Calculated properties

Cs2Te [Fdd2]
functional: DFT-PBEsol
density: 4.085 g/cm³
mean distance to the nearest neighbour: 3.695 Å
lattice constant a: 11.22 Å
lattice constant b: 19.93 Å
lattice constant c: 5.719 Å
shortest distance from Cs to another atom: 3.695 Å
observed: Cs2Te (Pnma): density = 4.3 g/cm³ (pycnometric)

thiospinel CuTi2S4 [#227], biaxial ε∥ = +2%, (001) plane
functional: DFT (r2SCAN)
density: 3.777 g/cm³
mean distance to the nearest neighbour: 2.314 Å
shortest distance from Cu to its first shell of neighbours: 2.263 Å
longest distance from Cu to its first shell of neighbours: 2.263 Å
strain normal to the (001) plane: -2.182 %

TaNbC2 [#156]
functional: DFT-PBEsol
density: 11.26 g/cm³
mean distance to the nearest neighbour: 2.216 Å
lattice constant a: 3.145 Å
lattice constant c: 15.39 Å
shortest distance from Nb to another atom: 2.219 Å

wurtzite ZnSe [#186]
functional: DFT-PBE
density: 5.066 g/cm³
mean distance to the nearest neighbour: 2.485 Å
lattice constant a: 4.052 Å
lattice constant c: 6.655 Å
mean distance from the Zn site to its 4 nearest neighbours: 2.486 Å
observed: density = 5.26 g/cm³ (wurtzite, 300 K), a = 3.996 Å (wurtzite, 298 K)

LuTaO4 [#65]
functional: DFT-PBE
density: 8.972 g/cm³
mean distance to the nearest neighbour: 2.028 Å
lattice constant a: 6.857 Å
lattice constant b: 7.071 Å
lattice constant c: 3.206 Å
mean distance from the Lu site to its 6 nearest neighbours: 2.198 Å
observed: LuTaO4 (phase not stated): density = 9.75 g/cm³

Sn3S2 [P21/m]
functional: DFT-PBE
density: 5.151 g/cm³
mean distance to the nearest neighbour: 2.703 Å
lattice constant a: 7.738 Å
lattice constant b: 4.067 Å
lattice constant c: 8.847 Å
β of the conventional cell: 103.3 °

Co [Fm-3m]
functional: DFT-PBE
density: 9.020 g/cm³
mean distance to the nearest neighbour: 2.485 Å
lattice constant a: 3.514 Å
shortest distance from Co to another atom: 2.485 Å
observed: density = 8.8 g/cm³ (fcc, 298 K), a = 3.545 Å (α (fcc), above 422 °C)

Ca2MgMoO6 [#87]
functional: DFT-PBE
density: 4.158 g/cm³
mean distance to the nearest neighbour: 2.038 Å
lattice constant a: 5.476 Å
lattice constant c: 7.896 Å
mean distance from the Ca site to its 12 nearest neighbours: 2.772 Å

AgBSi [#194]
functional: DFT-PBEsol
density: 5.909 g/cm³
mean distance to the nearest neighbour: 2.264 Å
lattice constant a: 3.431 Å
mean distance from the Ag site to its 12 nearest neighbours: 2.831 Å

MgHgCl4 [#115]
functional: PBE+D3(BJ)
density: 3.819 g/cm³
mean distance to the nearest neighbour: 2.451 Å

W3Ti [#166]
functional: DFT-PBEsol
density: 15.97 g/cm³
mean distance to the nearest neighbour: 2.717 Å
lattice constant a: 8.859 Å
lattice constant c: 2.751 Å
mean distance from the Ti site to its 8 nearest neighbours: 2.725 Å

RuZrTiN3 [#156]
functional: DFT-PBEsol
density: 7.694 g/cm³
mean distance to the nearest neighbour: 2.145 Å
lattice constant a: 3.185 Å
lattice constant c: 6.930 Å
mean distance from the Ru site to its 6 nearest neighbours: 2.107 Å